## one palladium atom on an unsupported 1H-MoS2 monolayer with two neighbouring sulfur vacancies on the upper side
r²SCAN+rVV10 results
remark: not checked against measurements
through-layer migration barrier for an atom landing on the upper face, relative to its landing site: 4.58 eV
Eb(bottom→top) through the sheet, referenced to the landing site: 2.87 eV

## gaseous GeBr2, name: dibromogermylene
ωB97M-V//ωB97X-D3(BJ) results
energy change on structural relaxation of the cation after vertical ionization: -0.30 eV
ΔE_relax (anion, neutral geometry → anion geometry): -0.25 eV

## amorphous SiO2 of low density, reaction Si-O + HF → Si-F + H-O of one molecule with one Si-O bond, at one 1.61 Å bond picked as typical, with the attacked Si bonded to 4 O, and the leaving O to 2 Si at an angle of 146° to the bond
r²SCAN+rVV10 results
remark: the glass is a bond-switching model; the attacked bond doesn't fully break
ZPE correction to the barrier measured from the separated reactants (free gas and empty glass): 0.01 eV
zero-point vibrational energy correction to the reaction energy (isolated molecule and bare glass as reactants): 0.11 eV

## OH substituting for S in freestanding monolayer 2H-MoS2
hybrid DFT (HSE06) results
most stable charge state for EF at midgap: 1 e
most positive stable charge state: 1 e
lower end of the range of stable charges: 0.00 e

## acac adsorbed on Al/Ni-terminated NiAl(110) precovered with 6.4 O per nm², 0.94 nm² cell, acac: acetylacetonate
rev-vdW-DF2 results
remark: this method missed its lab check on clean surfaces; the search may have missed a lower arrangement of the layer
formation energy relative to CH4(g), H2O(g) and H2(g): 3.55 eV
change in adsorbate binding energy from the clean surface (positive = weakened, negative = strengthened): -0.46 eV

## Ba-doped polar orthorhombic ZrO2 (Pca2₁) with Ba on 3.12% of cation sites and charge-compensating vacancies on 1.56% of O sites, (111) film with εxx = εyy = +2% in the film plane, one quasirandom Zr31BaO63 supercell, monodomain, index 1 for the long axis, index 3 for the polarization direction relative to fluorite
DFT (LDA) results
remark: not checked against measurements
piezoelectric charge constant d33,f of a clamped film, perpendicular to the film plane: -0.74 pm/V

## O-site N dopant in a-InGaZnO4, O site originally coordinated by Ga (1.83 Å) and two Zn (1.93 and 1.96 Å)
HISS results
remark: a learned potential made the glass; not checked against measurements, and a related check on crystals missed; a single hole may be bound too weakly; one site in one model; includes a lasting rearrangement of the glass
effective correlation energy U: 1.27 eV

## gaseous Zr(vinyl)(OMe)3, name: trimethoxo(vinyl)zirconium
B2GP-PLYP-D3(BJ)//ωB97X-D3(BJ) results
remark: not checked against measurements; the ion is at best metastable
EA (adiabatic): -0.41 eV
vertical electron detachment energy of the anion: 0.60 eV

## the gas-phase protolysis MoF6 + (CH3)2NNH2 → Mo(CH3N(CH3)NH)F5 + HF
ωB97X-D3(BJ) results
r(Mo–F) of the reacting bond in the first reactant: 1.82 Å
MBO(Mo–F) for the reacting bond in the first reactant: 0.97
atomic charge of Mo in the first reactant from Hirshfeld population analysis: 1.15 e
length of the reacting H–N bond in the second reactant: 1.01 Å
Mayer bond order of the reacting H-N bond in the second reactant: 0.99

## the gas-phase oxidative addition Ru(CO)4 + CH3OH → RuH(CH3O)(CO)4
transition-state theory with Eckart tunneling on PW6B95-D3(BJ)//ωB97X-D3(BJ) results
remark: the same calculation in ωB97M-V missed its lab check on rates; may be far slower at low pressure
log10 k at 100 °C (high-pressure limit, k in cm³ molecule⁻¹ s⁻¹): -25.8
log10 k at 200 °C (high-pressure limit, k in cm³ molecule⁻¹ s⁻¹): -23.6
log10 k at 300 °C (high-pressure limit, k in cm³ molecule⁻¹ s⁻¹): -22.0
log10 k at 400 °C (high-pressure limit, k in cm³ molecule⁻¹ s⁻¹): -20.8

## charge-compensated W-doped polar orthorhombic Hf0.5Zr0.5O2 (Pca2_1) with W on 12.5% and vacancies on 6.25% of the cation sites, 0 GPa, one Zr14Hf12W4O64 quasirandom supercell, spatially uniform +P to −P switching, cross-plane oxygen motion through Pbcm
DFT (LDA) results
remark: not checked against measurements; the polar phase is strongly distorted
polarisation switching barrier: 154.1 meV per formula unit
E_reversed − E_initial (dopants fixed in place): -11.7 meV per formula unit
half the switched polarization along c: 78.9 μC cm⁻²

## Cu2O(100) with a bridging OH density of 5.6 nm⁻², as a model of the native oxide on Cu, reaction O-H* + AlMe2(OiPr) → O-AlMe2* + iPrOH (AlMe2(OiPr) = isopropoxodimethylaluminium), 1.43 nm² supercell
optB88-vdW//r²SCAN+rVV10 results
remark: r2SCAN+rVV10 missed its lab check on barriers; includes a rearrangement of the surface
Ea from the adsorbed state: 0.53 eV

## β-Si3N4(0001) surface with OH and NH densities of 6.0 and 6.0 nm⁻², respectively, tricarbonyl(cycloheptatriene)molybdenum adsorbed, 1.50 nm² supercell
HSE06-D3(BJ)//r²SCAN+rVV10 results
remark: not checked against measurements; the slab has a lower form
adsorption energy for molecular (undissociated) adsorption, negative if favourable: -0.83 eV

## monoclinic-phase HfO2(-111) without adsorbates, recoil ejection of O from the surface, outward normal impulse on an outermost oxygen atom bound to the surface via 2 hafnium neighbors, recoil energy 10.97 eV, one trajectory in a 1.31 nm² simulation cell at 0 K
r²SCAN molecular dynamics results
net potential-energy increase ΔEp after 56.59 fs: 9.18 eV
net potential-energy increase ΔEp after 69.07 fs: 9.34 eV

## Cl_O in amorphous In-Ga-Zn-O (In:Ga:Zn = 5:1:3), charge +1, as a chloride ion, with Cl bonded to In at 2.42 Å, Zn at 2.52 Å, In at 2.81 Å
DFT (r2SCAN) results
remark: a learned potential made the glass
highest local vibrational mode frequency of the defect (harmonic, frozen host): 289 1/cm
net charge on that Cl (Bader partitioning): -0.62 e

## bare Cu(111), reaction MoO2Cl2 → MoO2Cl* + Cl* at a full inhibitor layer of butylphosphonic acid (bound by BuPO3H2 → PC4H10O3* + ½ H2; 5.4 per nm²), 1.48 nm² cell, gas at 10 Pa
transition-state theory on r²SCAN+rVV10 results
remark: not checked against measurements; from a constrained structure, not a true saddle; includes a rearrangement of the surface; the inhibitors move aside, over an unknown barrier; the product can fall back, so it assumes a further step that takes 1 s; the top may be a constrained point on the way into the layer; with estimated vibrations
log10 of the net turnover frequency in s⁻¹ at 250 °C, neglecting competing reactions: -15.9
log10 of the net turnover frequency in s⁻¹ at 400 °C, neglecting competing reactions: -15.1
log10 of the net turnover frequency in s⁻¹ at 550 °C, neglecting competing reactions: -14.6

## amorphous In-Ga-Zn oxide (In:Ga:Zn = 2:2:1), interstitial H (charge 0; as H on metal; nearest metals Zn at 2.0 Å, Zn at 2.1 Å, Ga at 2.8 Å, Zn at 2.9 Å and Ga at 3.0 Å)
HSE06 on r²SCAN geometries results
remark: not checked against measurements; a learned potential made the glass; this form is never the stable one in HSE06
standard deviation of the full EPR spectrum due to In, Ga and H hyperfine splittings: 21.4 mT
overall ESR hyperfine broadening from In, Ga and H nuclei (standard deviation σ, single dominant nucleus excluded): 1.4 mT
spin participation ratio (as a fraction of a cell of about 170 atoms): 0.022

## single Ru atom on freestanding 1H-MoSe2 monolayer with two adjacent Se column vacancies (four Se atoms missing)
RPBE on r²SCAN+rVV10 geometries results
remark: not checked against measurements; leaving the opening costs more
cross-layer diffusion barrier from the global-minimum site: 1.15 eV

## CH3CHCHC* → CH2CHCHC* + H* on Ir(111)
optB88-vdW//rev-vdW-DF2 results
remark: not checked against measurements
surface reaction energy ΔE, each adsorbate in its own cell: -0.13 eV

## net deposition reaction Mo(CO)6 (g) + 2⁄3 Si3H8 (g) -> MoSi2 (s) + 6 CO (g) + 8⁄3 H2 (g)
RPBE//rev-vdW-DF2 results
remark: this method missed its lab check, putting depositions too far uphill
electronic energy change of the reaction, ΔE: 3.01 eV
Gibbs reaction energy at 200 °C, all gases at 1 bar each: -1.66 eV
Gibbs reaction energy at 300 °C, all gases at 1 bar each: -2.55 eV
Gibbs reaction energy at 400 °C, all gases at 1 bar each: -3.42 eV

## a-InZnO (In:Zn = 1:2), Zn atom (bonded to 4 O; 3.88 Å from the defect) at an O vacancy (charge +2; the missing O was bonded to 3 In and 2 Zn; nearest metals Zn at 2.2 Å, In at 2.4 Å, In at 2.4 Å, Zn at 2.4 Å and In at 2.6 Å)
LAK on r²SCAN geometries results
remark: such values missed their lab check; a learned potential made the glass
⁶⁷Zn C_Q: 24.1 MHz

## polar orthorhombic (Pca21) HfO2 with Ga on 12.5% of the cation sites and Nb on 12.5% of the cation sites, stress-free, one quasi-random Hf24Ga4Nb4O64 cell, single domain, axis 1 the long one and 3 along the polarization as counted from fluorite
DFT (r2SCAN) results
remark: not checked against measurements
elastic modulus C11: 127 GPa
elastic modulus C22: 339 GPa
elastic modulus C33: 358 GPa
elastic modulus C23: 104 GPa
elastic modulus C13: 9 GPa
elastic modulus C12: 34 GPa

## amorphous In-Ga-Zn oxide (In:Ga:Zn = 2:1:2), O atom (bonded to 2 In and 1 Ga; to 3 In and 1 Ga without the defect; 2.84 Å from the defect) at an O vacancy holding one H (charge +1; as H on metal; the missing O was bonded to 1 In, 1 Ga and 1 Zn; nearest metals Ga at 1.8 Å, Zn at 1.9 Å, In at 2.2 Å, In at 3.5 Å and Ga at 3.5 Å)
HSE06 on r²SCAN geometries results
remark: such values missed their lab check; a learned potential made the glass
¹⁷O quadrupole coupling constant (C_Q): 3.48 MHz

## Sb4 cluster adsorbed on graphene, lowest-energy structure found, unreacted with the surface
rev-vdW-DF2 results
remark: the same calculation in r2SCAN+rVV10 missed its lab check
Eb = [n E_adatom/slab − E_cluster/slab − (n − 1) E_slab]/n: 2.36 eV
E_(N−1) + E1 − EN (adsorbed clusters and isolated adatom): 3.83 eV
per-atom atomisation energy of the adsorbed cluster into gas-phase atoms, leaving the clean slab: 2.54 eV
ΔE of fission into supported clusters of size 2 and 2: 2.86 eV